Relaxed structures from a DFT study of an adlayer of CH3CH(CH2)CH3 on Al-terminated D023-ZrAl3(110)

They can include metastable forms and reference structures, such as a clean host or a free molecule. Learned potentials proposed many of the starting structures, and made any amorphous part.

A slab (Al66C28H63Zr18), relaxed in rev-vdW-DF2 with the first 48 atoms held:
175
Lattice="12.1265 0 0 -0.2084 12.1247 0 0 0 27.5" pbc="T T F"
Al 6.063 0 6
Al 0.993 1.01 6
Al 8.05 2.021 6
Al 2.979 3.031 6
Al 10.036 4.042 6
Al 4.966 5.052 6
Al -0.104 6.062 6
Al 6.952 7.073 6
Al 1.882 8.083 6
Al 8.938 9.094 6
Al 3.869 10.104 6
Al 10.925 11.114 6
Al 3.529 0.505 7.417
Zr 10.662 1.439 7.417
Zr 5.437 2.602 7.417
Al 0.444 3.537 7.417
Al 7.502 4.546 7.417
Zr 2.508 5.481 7.417
Zr 9.41 6.644 7.417
Al 4.416 7.579 7.417
Al 11.474 8.588 7.417
Zr 6.481 9.523 7.417
Zr 1.256 10.685 7.417
Al 8.389 11.62 7.417
Al 6.063 0 8.834
Al 0.993 1.01 8.834
Al 8.05 2.021 8.834
Al 2.979 3.031 8.834
Al 10.036 4.042 8.834
Al 4.966 5.052 8.834
Al -0.104 6.062 8.834
Al 6.952 7.073 8.834
Al 1.882 8.083 8.834
Al 8.938 9.094 8.834
Al 3.869 10.104 8.834
Al 10.925 11.114 8.834
Zr 3.451 0.581 10.25
Al 10.584 1.516 10.25
Al 5.515 2.525 10.25
Zr 0.522 3.46 10.25
Zr 7.423 4.623 10.25
Al 2.43 5.558 10.25
Al 9.488 6.567 10.25
Zr 4.495 7.502 10.25
Zr 11.396 8.665 10.25
Al 6.403 9.599 10.25
Al 1.334 10.608 10.25
Zr 8.467 11.543 10.25
Al 8.048 2.025 11.509
Al -0.092 6.072 11.522
Al 3.873 10.112 11.515
Al 0.977 0.997 11.643
Al 8.922 9.073 11.631
Al 6.074 0.012 11.697
Al 10.043 4.042 11.689
Al 4.966 5.061 11.73
Al 6.946 7.041 11.732
Al 1.882 8.085 11.712
Al 10.886 11.084 11.746
Al 2.946 3.005 11.755
Zr 10.645 1.444 13
Zr 5.423 2.631 13.04
Zr 2.508 5.473 13.038
Zr 9.453 6.652 13.004
Zr 6.496 9.482 13.049
Zr 1.279 10.696 13.003
Al 0.48 3.478 13.318
Al 8.432 11.587 13.328
Al 3.493 0.584 13.389
Al 7.418 4.679 13.425
Al 11.454 8.678 13.366
Al 4.516 7.447 13.489
Al 8.025 2.027 14.107
Al -0.099 6.03 14.133
Al 3.857 10.06 14.115
Al 8.954 9.166 14.333
Al 0.95 0.985 14.38
Al 5.829 12.095 14.513
Al 9.977 4.022 14.561
Al 1.838 8.037 14.621
Al 10.978 11.143 14.731
Al 2.972 3.018 14.758
Al 4.912 5.037 14.797
Al 7.132 7.192 14.916
H 4.226 7.897 16.191
H 0.997 3.091 16.371
H 7.362 3.183 16.424
H 9.168 7.094 16.355
H 0.328 8.945 16.363
H 3.67 10.499 16.411
C 6.319 0.05 16.508
C 1.982 2.614 16.53
H 0.522 5.631 16.503
H 7.42 0.055 16.643
C 10.145 3.766 16.573
C 1.278 8.412 16.556
H 1.774 1.533 16.67
H 11.208 3.479 16.683
H 8.196 5.677 16.651
C 8.145 6.777 16.654
C 10.483 10.931 16.677
H 9.392 11.103 16.745
H 5.979 1.058 16.8
C 5.219 5.258 16.79
H 11.267 6.732 16.836
H 9.411 1.763 16.941
H 1.971 9.19 16.91
H 1.06 11.56 16.851
H 10.055 4.763 17.032
H 6.26 5.498 17.024
H 10.639 9.875 16.963
H 5.081 4.222 17.146
H 3.251 5.942 17.235
C 4.479 7.669 17.239
H 5.888 10.148 17.192
H 3.524 12.074 17.195
C 0.065 6.3 17.259
C 3.968 11.077 17.308
H 11.273 0.759 17.388
C 9.302 2.772 17.39
C 7.816 3.112 17.43
H 5.518 7.989 17.399
H 7.721 9.363 17.377
C 5.487 11.143 17.452
H 4.503 2.191 17.557
C 4.278 6.191 17.555
H 2.885 4.181 17.678
C 1.033 7.394 17.679
C 11.186 11.832 17.711
C 0.552 11.541 17.831
C 2.559 3.149 17.862
H 7.649 4.08 17.924
H 1.982 6.911 17.943
H 3.841 8.296 17.878
H 7.256 2.354 17.997
H 11.897 5.661 18.104
C 7.892 7.295 18.08
H 9.271 8.955 18.137
C 8.186 8.786 18.192
H 3.491 10.58 18.167
C 3.753 2.336 18.349
H 6.838 7.126 18.34
H 0.716 10.544 18.254
H 1.255 0.145 18.49
H 3.424 1.341 18.687
H 0.626 3.803 18.657
C 9.821 2.72 18.835
H 11.684 8.559 18.808
H 10.864 2.384 18.88
H 9.796 6.616 18.915
C 5.873 11.441 18.909
C 1.493 3.202 18.962
C 0.526 8.056 18.969
H 6.966 11.508 19.02
H 9.45 11.887 19.05
C 4.363 5.978 19.076
C 8.719 6.547 19.135
C 10.527 11.662 19.087
H 5.653 0.277 19.236
H 1.132 2.191 19.211
H 4.254 2.82 19.203
H 8.45 5.484 19.189
H 7.836 9.199 19.15
H 9.777 3.724 19.285
H 1.239 8.805 19.345
H 4.181 4.932 19.354
H 10.64 10.623 19.434
H 9.213 2.046 19.458
H 5.362 6.249 19.454
H 3.626 6.605 19.607
H 5.507 10.656 19.591
H 11.196 0.195 19.842
H 0.383 7.302 19.761
H 1.907 3.644 19.884
H 8.554 6.984 20.134

A slab (Al66C32H72Zr18), relaxed in rev-vdW-DF2 with the first 48 atoms held:
188
Lattice="12.1265 0 0 -0.2084 12.1247 0 0 0 27.5" pbc="T T F"
Al 6.063 0 6
Al 0.993 1.01 6
Al 8.05 2.021 6
Al 2.979 3.031 6
Al 10.036 4.042 6
Al 4.966 5.052 6
Al -0.104 6.062 6
Al 6.952 7.073 6
Al 1.882 8.083 6
Al 8.938 9.094 6
Al 3.869 10.104 6
Al 10.925 11.114 6
Al 3.529 0.505 7.417
Zr 10.662 1.439 7.417
Zr 5.437 2.602 7.417
Al 0.444 3.537 7.417
Al 7.502 4.546 7.417
Zr 2.508 5.481 7.417
Zr 9.41 6.644 7.417
Al 4.416 7.579 7.417
Al 11.474 8.588 7.417
Zr 6.481 9.523 7.417
Zr 1.256 10.685 7.417
Al 8.389 11.62 7.417
Al 6.063 0 8.834
Al 0.993 1.01 8.834
Al 8.05 2.021 8.834
Al 2.979 3.031 8.834
Al 10.036 4.042 8.834
Al 4.966 5.052 8.834
Al -0.104 6.062 8.834
Al 6.952 7.073 8.834
Al 1.882 8.083 8.834
Al 8.938 9.094 8.834
Al 3.869 10.104 8.834
Al 10.925 11.114 8.834
Zr 3.451 0.581 10.25
Al 10.584 1.516 10.25
Al 5.515 2.525 10.25
Zr 0.522 3.46 10.25
Zr 7.423 4.623 10.25
Al 2.43 5.558 10.25
Al 9.488 6.567 10.25
Zr 4.495 7.502 10.25
Zr 11.396 8.665 10.25
Al 6.403 9.599 10.25
Al 1.334 10.608 10.25
Zr 8.467 11.543 10.25
Al 12.019 6.053 11.497
Al 5.851 12.117 11.523
Al 6.965 7.087 11.631
Al 1.007 1.019 11.683
Al 8.034 2.014 11.703
Al 2.966 3.021 11.685
Al 10.043 4.023 11.66
Al 1.842 8.081 11.71
Al 8.975 9.117 11.729
Al 3.859 10.094 11.694
Al 10.919 11.126 11.734
Al 4.99 5.096 11.775
Zr 10.671 1.46 13.008
Zr 5.407 2.591 13.011
Zr 2.48 5.471 13.018
Zr 9.406 6.628 12.998
Zr 6.508 9.515 13.026
Zr 1.248 10.714 13.043
Al 0.459 3.507 13.246
Al 3.492 0.517 13.284
Al 7.466 4.522 13.404
Al 4.381 7.576 13.368
Al 11.402 8.7 13.384
Al 8.512 11.543 13.449
Al 11.992 6.095 14.091
Al 5.865 12.117 14.127
Al 6.922 7.062 14.334
Al 1.047 1.087 14.485
Al 2.955 3.015 14.496
Al 10.044 4.08 14.457
Al 7.978 1.945 14.627
Al 3.905 10.153 14.55
Al 1.845 8.1 14.662
Al 8.926 9.016 14.723
Al 4.986 4.972 14.809
Al 11.04 11.216 14.781
C 2.172 1.904 16.22
H 11.487 3.287 16.267
H 10.206 0.652 16.389
H 2.069 0.805 16.361
H 3.273 1.959 16.367
C 10.483 3.714 16.388
H 0.969 4.481 16.384
H 1.759 6.377 16.448
H 0.259 7.275 16.358
H 4.548 0.372 16.47
C 1.352 7.393 16.545
C 3.889 9.755 16.545
H 6.351 2.098 16.582
C 7.442 2.273 16.595
H 7.564 3.369 16.605
H 8.711 5.758 16.571
H 5.529 6.766 16.646
H 9.764 7.596 16.615
H 4.244 8.71 16.6
C 9.571 8.68 16.617
H 6.75 8.824 16.589
C 10.466 11.802 16.618
H 9.85 2.869 16.684
C 5.051 5.775 16.7
H 10.549 9.162 16.756
H 2.829 9.732 16.839
H 2.645 4.444 16.924
H 3.984 6.01 16.85
H 0.72 10.459 16.932
H 9.657 11.16 16.977
H 7.588 11.787 16.99
C 1.626 4.145 17.198
H 11.178 5.579 17.209
H 0.422 2.425 17.349
H 7.349 7.329 17.342
H 5.717 10.606 17.27
H 0.254 0.68 17.376
C 1.499 2.644 17.384
H 4.498 3.177 17.38
C 10.449 4.79 17.471
C 7.235 8.411 17.49
C 4.651 10.628 17.542
C 4.143 12.055 17.463
H 6.577 4.566 17.595
C 9.069 5.413 17.556
H 3.058 12.047 17.629
C 8.586 9.064 17.729
H 8.416 10.142 17.661
C 11.52 11.991 17.712
C 8.059 1.642 17.849
H 9.153 1.707 17.766
H 8.358 4.668 17.925
C 5.609 4.98 17.899
C 0.268 10.767 17.891
C 7.696 0.175 17.959
C 1.514 7.855 18.019
H 1.619 8.943 18.049
H 1.349 4.697 18.105
H 4.79 0.593 18.224
H 3.671 7.545 18.214
H 6.659 0.079 18.29
C 4.705 3.815 18.253
H 9.047 6.254 18.258
H 6.552 8.568 18.334
H 11.807 9.922 18.273
H 11.472 7.761 18.367
H 1.082 10.953 18.613
H 3.755 4.191 18.651
C 2.739 7.285 18.723
H 8.113 11.791 18.706
C 1.979 2.137 18.755
H 2.681 6.19 18.796
H 1.691 1.088 18.905
H 3.064 2.193 18.873
H 11.796 3.806 18.926
C 10.793 4.243 18.868
C 0.286 7.485 18.859
H 10.629 1.249 19.02
H 5.153 3.184 19.03
H 0.259 6.402 19.044
C 4.508 10.159 18.998
C 11.138 0.278 19.069
H 6.571 6.586 19.078
H 4.826 9.12 19.146
C 7.685 2.289 19.195
H 7.792 3.381 19.213
H 10.076 3.459 19.151
C 5.847 5.775 19.196
C 9.074 8.824 19.167
H 3.456 10.23 19.321
H 9.238 7.761 19.395
H 10.019 9.351 19.365
H 10.204 11.652 19.417
H 6.648 2.045 19.466
H 1.518 2.727 19.564
H 10.724 5.036 19.63
H 4.913 6.201 19.585
H 5.107 10.796 19.671
H 11.925 0.353 19.837
H 2.799 7.679 19.752
H 0.321 7.985 19.842
H 8.324 9.202 19.882
H 8.327 1.879 19.993
H 6.241 5.094 19.969

A slab (Al66C32H72Zr18), relaxed in rev-vdW-DF2 with the first 48 atoms held:
188
Lattice="12.1265 0 0 -0.2084 12.1247 0 0 0 27.5" pbc="T T F"
Al 6.063 0 6
Al 0.993 1.01 6
Al 8.05 2.021 6
Al 2.979 3.031 6
Al 10.036 4.042 6
Al 4.966 5.052 6
Al -0.104 6.062 6
Al 6.952 7.073 6
Al 1.882 8.083 6
Al 8.938 9.094 6
Al 3.869 10.104 6
Al 10.925 11.114 6
Al 3.529 0.505 7.417
Zr 10.662 1.439 7.417
Zr 5.437 2.602 7.417
Al 0.444 3.537 7.417
Al 7.502 4.546 7.417
Zr 2.508 5.481 7.417
Zr 9.41 6.644 7.417
Al 4.416 7.579 7.417
Al 11.474 8.588 7.417
Zr 6.481 9.523 7.417
Zr 1.256 10.685 7.417
Al 8.389 11.62 7.417
Al 6.063 0 8.834
Al 0.993 1.01 8.834
Al 8.05 2.021 8.834
Al 2.979 3.031 8.834
Al 10.036 4.042 8.834
Al 4.966 5.052 8.834
Al -0.104 6.062 8.834
Al 6.952 7.073 8.834
Al 1.882 8.083 8.834
Al 8.938 9.094 8.834
Al 3.869 10.104 8.834
Al 10.925 11.114 8.834
Zr 3.451 0.581 10.25
Al 10.584 1.516 10.25
Al 5.515 2.525 10.25
Zr 0.522 3.46 10.25
Zr 7.423 4.623 10.25
Al 2.43 5.558 10.25
Al 9.488 6.567 10.25
Zr 4.495 7.502 10.25
Zr 11.396 8.665 10.25
Al 6.403 9.599 10.25
Al 1.334 10.608 10.25
Zr 8.467 11.543 10.25
Al 12.019 6.053 11.497
Al 5.852 12.117 11.522
Al 6.966 7.087 11.631
Al 1.008 1.019 11.682
Al 8.034 2.014 11.702
Al 2.967 3.021 11.685
Al 10.044 4.023 11.66
Al 1.843 8.081 11.709
Al 8.975 9.116 11.729
Al 3.86 10.094 11.694
Al 10.92 11.126 11.734
Al 4.991 5.096 11.774
Zr 10.672 1.459 13.008
Zr 5.408 2.591 13.01
Zr 2.481 5.471 13.017
Zr 9.406 6.627 12.998
Zr 6.509 9.514 13.026
Zr 1.248 10.714 13.043
Al 0.46 3.507 13.246
Al 3.493 0.517 13.283
Al 7.467 4.521 13.403
Al 4.382 7.575 13.368
Al 11.403 8.699 13.383
Al 8.513 11.543 13.449
Al 11.992 6.095 14.09
Al 5.866 12.117 14.127
Al 6.922 7.062 14.334
Al 1.049 1.086 14.484
Al 2.956 3.015 14.496
Al 10.045 4.079 14.457
Al 3.906 10.151 14.549
Al 7.98 1.944 14.626
Al 1.845 8.1 14.66
Al 8.927 9.016 14.724
Al 4.987 4.971 14.808
Al 11.042 11.214 14.779
C 2.175 1.903 16.219
H 11.493 3.29 16.264
H 10.212 0.652 16.387
H 2.071 0.804 16.359
H 3.276 1.958 16.365
C 10.489 3.713 16.386
H 0.975 4.482 16.387
H 1.788 6.376 16.445
H 0.273 7.247 16.359
H 4.55 0.369 16.466
C 1.363 7.386 16.544
C 3.893 9.751 16.543
H 6.356 2.099 16.583
C 7.448 2.272 16.594
H 7.573 3.368 16.605
H 8.715 5.758 16.57
H 5.537 6.764 16.645
H 9.769 7.595 16.613
H 4.25 8.707 16.598
C 9.576 8.68 16.616
H 6.756 8.826 16.593
C 10.47 11.801 16.616
H 9.859 2.867 16.684
C 5.056 5.773 16.699
H 10.556 9.16 16.752
H 2.833 9.727 16.838
H 2.651 4.441 16.926
H 3.991 6.012 16.852
H 0.722 10.454 16.927
H 9.661 11.16 16.974
H 7.591 11.784 16.989
C 1.632 4.144 17.2
H 11.183 5.578 17.207
H 0.425 2.425 17.349
H 7.355 7.33 17.344
H 5.72 10.605 17.267
H 0.26 0.676 17.373
C 1.503 2.642 17.384
H 4.504 3.175 17.376
C 10.454 4.789 17.47
C 7.242 8.412 17.492
C 4.655 10.626 17.54
C 4.146 12.052 17.46
H 6.583 4.564 17.59
C 9.074 5.413 17.555
H 3.06 12.044 17.625
C 8.595 9.063 17.73
H 8.425 10.142 17.663
C 11.525 11.988 17.708
C 8.066 1.64 17.848
H 9.159 1.701 17.763
H 8.364 4.667 17.924
C 5.615 4.976 17.896
C 0.272 10.763 17.887
C 7.698 0.173 17.957
C 1.52 7.851 18.017
H 1.623 8.94 18.046
H 1.357 4.695 18.108
H 4.791 0.592 18.22
C 4.712 3.811 18.25
H 3.677 7.544 18.217
H 6.66 0.08 18.287
H 9.053 6.253 18.257
H 6.56 8.569 18.337
H 11.811 9.919 18.27
H 11.477 7.756 18.358
H 3.763 4.185 18.65
H 1.087 10.948 18.608
C 2.744 7.285 18.726
H 8.113 11.788 18.706
C 1.984 2.133 18.754
H 2.688 6.189 18.8
H 1.697 1.084 18.903
H 3.069 2.191 18.872
H 11.803 3.807 18.925
C 10.799 4.242 18.866
C 0.29 7.482 18.854
H 10.638 1.248 19.018
H 5.162 3.178 19.025
H 0.264 6.399 19.042
C 4.513 10.158 18.996
C 11.145 0.275 19.065
H 10.083 3.457 19.149
H 6.576 6.583 19.076
H 4.831 9.119 19.144
C 7.694 2.288 19.194
H 7.802 3.379 19.21
C 5.854 5.77 19.194
C 9.085 8.822 19.166
H 3.46 10.229 19.319
H 9.249 7.758 19.393
H 10.03 9.348 19.364
H 10.207 11.651 19.413
H 6.658 2.044 19.468
H 1.522 2.722 19.564
H 10.728 5.035 19.628
H 4.919 6.194 19.585
H 5.111 10.796 19.668
H 11.931 0.348 19.834
H 2.802 7.681 19.753
H 0.322 7.984 19.836
H 8.336 9.199 19.884
H 8.338 1.877 19.991
H 6.25 5.09 19.966

A slab (Al66C32H72Zr18), relaxed in rev-vdW-DF2 with the first 48 atoms held:
188
Lattice="12.1265 0 0 -0.2084 12.1247 0 0 0 27.5" pbc="T T F"
Al 6.063 0 6
Al 0.993 1.01 6
Al 8.05 2.021 6
Al 2.979 3.031 6
Al 10.036 4.042 6
Al 4.966 5.052 6
Al -0.104 6.062 6
Al 6.952 7.073 6
Al 1.882 8.083 6
Al 8.938 9.094 6
Al 3.869 10.104 6
Al 10.925 11.114 6
Al 3.529 0.505 7.417
Zr 10.662 1.439 7.417
Zr 5.437 2.602 7.417
Al 0.444 3.537 7.417
Al 7.502 4.546 7.417
Zr 2.508 5.481 7.417
Zr 9.41 6.644 7.417
Al 4.416 7.579 7.417
Al 11.474 8.588 7.417
Zr 6.481 9.523 7.417
Zr 1.256 10.685 7.417
Al 8.389 11.62 7.417
Al 6.063 0 8.834
Al 0.993 1.01 8.834
Al 8.05 2.021 8.834
Al 2.979 3.031 8.834
Al 10.036 4.042 8.834
Al 4.966 5.052 8.834
Al -0.104 6.062 8.834
Al 6.952 7.073 8.834
Al 1.882 8.083 8.834
Al 8.938 9.094 8.834
Al 3.869 10.104 8.834
Al 10.925 11.114 8.834
Zr 3.451 0.581 10.25
Al 10.584 1.516 10.25
Al 5.515 2.525 10.25
Zr 0.522 3.46 10.25
Zr 7.423 4.623 10.25
Al 2.43 5.558 10.25
Al 9.488 6.567 10.25
Zr 4.495 7.502 10.25
Zr 11.396 8.665 10.25
Al 6.403 9.599 10.25
Al 1.334 10.608 10.25
Zr 8.467 11.543 10.25
Al 12.018 6.055 11.513
Al 5.857 12.113 11.485
Al 6.971 7.089 11.637
Al 1.009 1.022 11.687
Al 8.039 2.012 11.656
Al 2.975 3.024 11.687
Al 10.038 4.023 11.671
Al 1.837 8.085 11.698
Al 8.969 9.113 11.727
Al 3.866 10.095 11.71
Al 10.919 11.127 11.725
Al 4.998 5.098 11.784
Zr 10.686 1.441 13.021
Zr 5.426 2.58 12.989
Zr 2.494 5.468 13.04
Zr 9.415 6.632 13.013
Zr 6.507 9.511 13.029
Zr 1.236 10.715 13.029
Al 3.502 0.513 13.252
Al 0.486 3.483 13.277
Al 7.476 4.54 13.335
Al 4.403 7.572 13.443
Al 11.353 8.725 13.389
Al 8.552 11.495 13.467
Al 12.004 6.073 14.115
Al 5.872 12.09 14.065
Al 6.947 7.073 14.347
Al 8.033 1.973 14.43
Al 1.098 1.049 14.504
Al 2.989 2.986 14.505
Al 10.089 4.033 14.488
Al 1.833 8.07 14.515
Al 3.815 10.21 14.61
Al 4.978 4.915 14.833
Al 8.907 8.991 14.863
Al 11.094 11.182 14.888
H -0.027 8.392 16.15
C 2.279 1.782 16.243
H 6.208 2.326 16.207
H 7.532 11.663 16.197
H 10.395 0.751 16.33
C 7.311 2.301 16.313
H 0.865 4.263 16.267
H 2.22 0.682 16.378
H 3.379 1.897 16.389
H 8.726 5.777 16.39
H 6.668 5.922 16.448
C 1.047 8.287 16.38
H 11.346 3.136 16.453
H 7.618 3.336 16.519
C 10.385 3.666 16.46
H 5.337 10.073 16.543
C 4.242 10.08 16.606
C 5.621 5.615 16.657
H 1.377 9.272 16.721
C 10.456 11.861 16.69
H 9.642 2.917 16.765
H 5.088 6.568 16.799
H 9.749 7.649 16.77
C 9.506 8.723 16.804
H 6.795 9.111 16.751
H 5.925 12.115 16.837
H 2.51 4.411 16.863
H 3.97 9.04 16.857
H 10.464 9.239 16.933
H 9.497 11.375 16.918
H 0.896 6.271 16.987
H 3.297 6.788 17.004
C 1.518 4.013 17.114
H 11.108 5.581 17.148
C 7.002 12.075 17.071
H 1.712 11.087 17.22
H 0.473 2.192 17.308
C 7.7 1.34 17.429
C 1.524 2.515 17.363
C 8.986 5.457 17.413
H 8.796 1.303 17.494
H 4.361 3.224 17.498
C 10.36 4.825 17.454
C 1.225 7.215 17.451
H 7.122 7.539 17.476
H 4.052 12.056 17.479
H 0.352 0.285 17.701
H 8.249 4.717 17.744
C 7.153 8.617 17.665
C 3.83 11.008 17.761
H 6.571 4.187 17.929
C 2.672 7.04 17.871
H 7.134 11.365 17.895
H 1.156 4.55 18
C 5.701 4.848 18.006
C 8.57 9.049 17.983
C 11.279 12.024 17.98
H 8.912 6.318 18.08
H 11.905 9.934 18.138
H 8.581 10.145 18.094
C 2.357 10.913 18.094
C 4.54 3.929 18.322
H 3.067 7.96 18.327
H 10.666 1.874 18.473
H 3.617 4.48 18.523
H 11.434 7.533 18.459
H 6.444 8.828 18.478
H 2.123 9.914 18.483
H 2.774 6.242 18.619
C 0.37 7.418 18.706
H 6.08 1.705 18.846
C 7.18 1.72 18.821
H 3.084 1.916 18.811
C 2.012 2.145 18.781
C 11.482 10.733 18.754
C 10.841 0.902 18.943
C 10.639 4.417 18.91
H 2.088 11.633 18.875
H 11.603 3.909 19.042
H 5.667 10.808 18.986
H 7.519 2.72 19.133
H 6.876 6.319 19.145
C 4.581 10.71 19.073
H 1.478 1.268 19.163
H 4.766 3.341 19.224
C 5.93 5.772 19.21
H 10.52 10.396 19.154
H 9.872 0.514 19.298
H 9.852 3.732 19.266
H 5.119 6.512 19.303
H 0.692 8.307 19.269
H 0.474 6.552 19.381
C 8.961 8.492 19.372
H 4.36 9.683 19.409
H 1.824 2.97 19.485
H 8.695 7.433 19.491
H 7.537 0.998 19.575
H 10.625 5.301 19.568
H 10.029 8.585 19.597
H 0.024 10.892 19.614
H 11.473 1.061 19.833
H 4.245 11.397 19.867
H 5.952 5.18 20.14
H 8.405 9.041 20.151

A slab (Al66C32H72Zr18), relaxed in rev-vdW-DF2 with the first 48 atoms held:
188
Lattice="12.1265 0 0 -0.2084 12.1247 0 0 0 27.5" pbc="T T F"
Al 6.063 0 6
Al 0.993 1.01 6
Al 8.05 2.021 6
Al 2.979 3.031 6
Al 10.036 4.042 6
Al 4.966 5.052 6
Al -0.104 6.062 6
Al 6.952 7.073 6
Al 1.882 8.083 6
Al 8.938 9.094 6
Al 3.869 10.104 6
Al 10.925 11.114 6
Al 3.529 0.505 7.417
Zr 10.662 1.439 7.417
Zr 5.437 2.602 7.417
Al 0.444 3.537 7.417
Al 7.502 4.546 7.417
Zr 2.508 5.481 7.417
Zr 9.41 6.644 7.417
Al 4.416 7.579 7.417
Al 11.474 8.588 7.417
Zr 6.481 9.523 7.417
Zr 1.256 10.685 7.417
Al 8.389 11.62 7.417
Al 6.063 0 8.834
Al 0.993 1.01 8.834
Al 8.05 2.021 8.834
Al 2.979 3.031 8.834
Al 10.036 4.042 8.834
Al 4.966 5.052 8.834
Al -0.104 6.062 8.834
Al 6.952 7.073 8.834
Al 1.882 8.083 8.834
Al 8.938 9.094 8.834
Al 3.869 10.104 8.834
Al 10.925 11.114 8.834
Zr 3.451 0.581 10.25
Al 10.584 1.516 10.25
Al 5.515 2.525 10.25
Zr 0.522 3.46 10.25
Zr 7.423 4.623 10.25
Al 2.43 5.558 10.25
Al 9.488 6.567 10.25
Zr 4.495 7.502 10.25
Zr 11.396 8.665 10.25
Al 6.403 9.599 10.25
Al 1.334 10.608 10.25
Zr 8.467 11.543 10.25
Al 12.019 6.053 11.517
Al 5.857 12.115 11.479
Al 6.971 7.089 11.638
Al 1.008 1.019 11.689
Al 8.036 2.015 11.658
Al 2.97 3.022 11.684
Al 10.038 4.02 11.662
Al 1.839 8.087 11.71
Al 8.976 9.112 11.73
Al 3.867 10.099 11.707
Al 10.923 11.123 11.73
Al 4.989 5.102 11.775
Zr 10.681 1.439 13.019
Zr 5.412 2.594 12.999
Zr 2.484 5.47 13.027
Zr 9.418 6.628 13.011
Zr 6.515 9.512 13.026
Zr 1.241 10.711 13.04
Al 3.49 0.527 13.26
Al 0.471 3.49 13.266
Al 7.457 4.555 13.366
Al 4.39 7.588 13.402
Al 11.381 8.708 13.406
Al 8.556 11.495 13.474
Al 12.009 6.078 14.121
Al 5.87 12.094 14.054
Al 6.925 7.069 14.344
Al 8.027 1.971 14.423
Al 1.082 1.062 14.504
Al 2.97 2.997 14.505
Al 10.06 4.042 14.462
Al 1.875 8.035 14.601
Al 3.825 10.221 14.575
Al 4.971 4.977 14.815
Al 8.919 8.985 14.834
Al 11.105 11.178 14.898
H 6.144 2.229 16.175
H 0.845 4.318 16.212
H 7.647 11.68 16.215
C 2.232 1.841 16.252
C 7.246 2.271 16.289
H 0.15 8.199 16.309
H 2.203 0.741 16.384
H 10.361 0.696 16.374
H 3.323 1.988 16.433
H 11.284 3.177 16.449
C 10.297 3.654 16.431
H 8.432 5.594 16.401
H 7.488 3.326 16.484
C 1.235 8.247 16.526
H 5.323 10.017 16.534
C 4.233 10.111 16.566
H 9.586 2.866 16.708
C 4.991 5.713 16.732
H 5.481 6.702 16.694
H 9.686 7.536 16.691
H 6.867 9.243 16.739
C 10.456 11.807 16.711
H 3.919 5.959 16.834
C 9.533 8.627 16.754
H 3.866 9.11 16.844
H 1.424 9.293 16.783
H 10.533 9.063 16.883
H 9.515 11.288 16.929
H 6.02 11.997 16.862
H 2.439 4.431 16.954
C 1.422 4.05 17.11
H 10.907 5.593 17.121
H 1.742 11.171 17.065
C 7.094 12.053 17.091
H 4.32 0.016 17.317
H 0.38 2.208 17.254
H 1.615 6.291 17.254
H 7.098 7.602 17.335
C 7.677 1.357 17.43
C 1.422 2.55 17.35
C 10.197 4.802 17.43
C 8.786 5.357 17.42
H 8.771 1.401 17.524
C 7.189 8.661 17.613
H 0.321 0.28 17.744
H 4.224 3.191 17.657
H 6.37 4.362 17.685
C 1.511 7.287 17.698
C 3.849 11.119 17.659
H 8.118 4.602 17.848
C 8.632 8.987 17.947
H 7.295 11.368 17.924
H 0.988 4.58 17.965
C 5.48 4.932 17.973
H 8.698 6.252 18.036
H 3.686 7.639 17.966
C 2.367 11.092 17.969
C 11.267 11.969 18.008
H 11.951 9.893 18.102
H 8.704 10.077 18.079
H 11.5 7.127 18.197
C 4.456 3.92 18.446
H 6.491 8.855 18.44
C 2.761 7.538 18.543
H 2.103 10.149 18.457
H 10.619 1.79 18.553
H 3.524 4.419 18.747
C 0.344 7.232 18.694
C 11.524 10.666 18.749
H 2.097 11.896 18.659
H 5.995 1.625 18.788
C 7.09 1.738 18.793
C 1.855 2.209 18.797
H 2.922 1.965 18.874
C 10.506 4.396 18.881
H 6.637 6.537 18.945
H 5.663 10.936 18.915
C 10.779 0.797 18.987
H 11.495 3.934 19.001
C 4.575 10.871 18.996
H 7.326 2.778 19.066
H 1.291 1.358 19.193
H 9.755 3.669 19.232
C 5.864 5.802 19.179
H 2.896 6.694 19.239
H 2.644 8.439 19.162
H 10.586 10.288 19.17
H 9.798 0.389 19.28
H 4.825 3.362 19.318
H 0.313 8.15 19.3
C 9.009 8.384 19.32
H 0.469 6.389 19.394
H 8.647 7.356 19.447
H 4.326 9.871 19.382
H 1.661 3.06 19.467
H 10.09 8.373 19.497
H 7.489 1.083 19.585
H 10.454 5.269 19.55
H 4.994 6.344 19.577
H 0.088 10.827 19.593
H 4.25 11.609 19.749
H 11.368 0.92 19.911
H 6.252 5.16 19.988
H 8.54 8.98 20.121
